formula & symmetry & case & method & remark & result \\
\hline
H1 K3 O1 S4 W1 & Pmn2$_{1}$ & Nb$_{\mathrm{W}}$ defect, substituted fraction x = 1/4 & CAM-B3LYP & - & computed E$_{gap}$ (HOMO-LUMO) 3.400 eV; total spin magnetic moment of the cell 1 μB; maximum local spin moment 0.281 μB \\
LiBa$_2$ReN$_4$ & P2$_1$/m & rhenium-site tungsten, 12.5% W & HISS & - & computed E$_{gap}$ (HOMO-LUMO) 1.940 eV; total spin magnetic moment of the cell 1 μB; maximum local spin moment 0.601 μB \\
In$_4$AlP$_2$Sb$_3$ & P1 & - & rev-vdW-DF2 & - & computed E$_{gap}$ (HOMO-LUMO) 0.000 eV \\
monoclinic Cu2ZnGeS3Te & Cm & - & optPBE-vdW & - & computed E$_{gap}$ (HOMO-LUMO) 0.164 eV \\
LiFeSi2O6 & C2/c & Ge substituting for Fe, 1 in 4 & PBE0-1/3 & not the ground state & computed E$_{gap}$ (HOMO-LUMO) 3.331 eV; total spin magnetic moment of the cell 14 μB; maximum local spin moment 4.192 μB \\
zinc-blende gallium antimonide & F-43m & gallium-site silver, 1 in 16 & WC & - & computed E$_{gap}$ (HOMO-LUMO) 0.000 eV \\
orthorhombic perovskite ytterbium chromite & - & oxygen-site nitrogen (5-fold site), 1 in 24 & DFT-HSE06 & 4f levels left out; 4f moments left out & computed E$_{gap}$ (HOMO-LUMO) 1.875 eV; total spin magnetic moment of the cell 23 μB; maximum local spin moment 2.832 μB \\
kosmochlor (NaCrSi$_2$O$_6$) & - & neutral sodium on the chromium site, 40-atom cell & DD-r2SCANH & - & computed E$_{gap}$ (HOMO-LUMO) 2.724 eV; total spin magnetic moment of the cell 7 μB; maximum local spin moment 2.529 μB \\
InGa$_2$AlSb$_4$ & I-4 & neutral antimony on the aluminum site, 32-atom cell & DFT-HSE06 & - & computed E$_{gap}$ (HOMO-LUMO) 0.000 eV \\
Cs$_2$LiAlCl$_6$ & P-3m1 & aluminum-site tin, 25% Sn & r2SCAN50 & - & computed E$_{gap}$ (HOMO-LUMO) 3.529 eV; total spin magnetic moment of the cell 1 μB; maximum local spin moment 0.339 μB \\
Ge$_2$BiSb$_3$Te$_8$ & Cm & neutral tellurium-site vacancy (site 4 of 8), 42-atom cell & r2SCAN+rVV10 & - & computed E$_{gap}$ (HOMO-LUMO) 0.000 eV \\
ilmenite-type ZnSiO3 & R-3 & Fe substituting for Zn, 1 in 8 & DFT-HSE06 & - & computed E$_{gap}$ (HOMO-LUMO) 3.670 eV; total spin magnetic moment of the cell 4 μB; maximum local spin moment 3.671 μB \\
Na$_5$HCl$_4$ & I4/mmm & neutral sodium-site vacancy (next to 2 Cl and 4 H), 30-atom cell & DFT-HSE06 & - & computed E$_{gap}$ (HOMO-LUMO) 2.752 eV; total spin magnetic moment of the cell 1 μB \\
HfPdSi & Pnma & palladium-site nickel, 25% Ni & DFT-HSE06 & - & computed E$_{gap}$ (HOMO-LUMO) 0.000 eV \\
α-gallium nitride & - & gallium-site europium, 1 in 18 & HISS & - & computed E$_{gap}$ (HOMO-LUMO) 3.670 eV; total spin magnetic moment of the cell 6 μB; maximum local spin moment 5.931 μB \\
ZrSn$_3$Se$_8$ & P-1 & selenium-site chlorine (site 1 of 4), 1 in 16 & DFT-HSE06 & - & computed E$_{gap}$ (HOMO-LUMO) 0.000 eV \\
Ga$_7$N$_2$P$_5$ & I-4m2 & gallium-site cadmium (site 4 of 4), 14.3% Cd & RS-DDH & - & computed E$_{gap}$ (HOMO-LUMO) 0.000 eV \\
cobalt(II) selenide & - & selenium-site sulfur in a sheet, 1 in 18 & DFT-HSE06 & - & computed E$_{gap}$ (HOMO-LUMO) 0.000 eV \\
Th3P4-type Th$_3$Sb$_4$ & - & neutral thorium-site vacancy, 28-atom cell & DFT-PBEsol & - & computed E$_{gap}$ (HOMO-LUMO) 0.000 eV \\
In$_2$Al$_6$AsSb$_7$ & P3m1 & indium-site germanium (next to 3 As and 1 Sb), 1 in 6 & M06-SX & - & computed E$_{gap}$ (HOMO-LUMO) 0.000 eV \\
InGa6As4Sb3 & P1 & neutral As vacancy (site 4 of 4), 28-atom cell & DFT-HSE06 & - & computed E$_{gap}$ (HOMO-LUMO) 0.000 eV \\
Cu$_3$Nb$_2$O$_8$ & P-1 & copper-site indium (site 1 of 2), 1 in 6 & DFT-HSE06 & not the ground state & computed E$_{gap}$ (HOMO-LUMO) 0.388 eV; total spin magnetic moment of the cell 4 μB; maximum local spin moment 0.765 μB \\
KAg$_2$PSe$_4$ & I-42m & - & DFT (LDA) & - & computed E$_{gap}$ (HOMO-LUMO) 0.113 eV \\
Sc$_2$V$_2$O$_7$ & C2/m & oxygen-site sulfur (2-fold site), 7.14% S & DFT-HSE06 & - & computed E$_{gap}$ (HOMO-LUMO) 2.232 eV; total spin magnetic moment of the cell 4 μB; maximum local spin moment 0.806 μB \\